DFT results

Compound; Symmetry; Method; Result
GaH5Sr; P21, #4; r²SCAN; cell volume per atom 11 Å³ per atom
BaCu2NaSb2; P-3m1, #164; r²SCAN; computed VBM–CBM gap 0.0 eV
I4Lu2O2Zn; P-4m2, #115; HSE; computed VBM–CBM gap 3.6 eV
Ni2Si2Sr; I4/mmm, #139; r²SCAN; ΔE_f -0.4 eV per atom